According to DFT (r2SCAN), tetragonal Mg₆AgSn (P4/mmm) has a DOS at the Fermi level of 0.34 per eV per atom. At the DFT (r2SCAN) level, tetragonal PtCuAgAu (P4mm) shows a DOS at the Fermi level of 0.32 per eV per atom. At the DFT (r2SCAN) level, tetragonal Ti₄AgZn₅ (P4/mmm) shows a DOS at the Fermi level of 0.43 per eV per atom. According to DFT (r2SCAN), orthorhombic ScZnGaGe (Pmmm) has a DOS at the Fermi level of 0.40 per eV per atom. At the DFT (r2SCAN) level, tetragonal LaPd₅Ag₂ (I4/mmm) shows a DOS at the Fermi level of 0.23 per eV per atom. At the DFT (r2SCAN) level, orthorhombic NbRuIrPt (Pmmm) shows a DOS at the Fermi level of 0.38 per eV per atom. At the DFT (r2SCAN) level, orthorhombic VIr₂Pt (Ama2) shows a DOS at the Fermi level of 0.63 per eV per atom. According to DFT (r2SCAN), tetragonal ordered Zr₀.₅Ti₀.₅CuGe₂ (P4mm) has a DOS at the Fermi level of 0.44 per eV per atom.